Computed values

We ran r²SCAN on IrAl(110) surface (CsCl prototype) with one oxygen adatom per simulation cell (101 Å² surface cell) and found that its d(Al–O), mean over bonds between added atoms and substrate is 1.82 Å and its d(Ir–O), mean over bonds between added atoms and substrate is 2.21 Å.

When CsCl-type RuAl(110) with 15.9 O atoms/nm², randomly deposited and annealed (mean of 2 samples, 101 Å² surface cell) is calculated with r²SCAN, the d(Al–O), mean over bonds between added atoms and substrate is 1.79 Å and the d(Ru–O), mean over bonds between added atoms and substrate is 2.13 Å.

When D022 Al3Ti(112) with one adsorbed O atom per cell (110 Å² surface cell) is calculated with r²SCAN, the d(Al–O), mean over bonds between added atoms and substrate is 1.85 Å and the d(Ti–O), mean over bonds between added atoms and substrate is 1.93 Å.

We ran r²SCAN on P21/m AuAl(010) with 8.1 O atoms per nm², deposited at random and annealed (mean of 2 samples, 160 Å² surface cell, cell with β = 92°) and found that its d(Al–O), mean over bonds between added atoms and substrate is 1.77 Å.